r²SCAN run on Ni4GaGe3 (Cm) finished: volume = 13.2 Å³/atom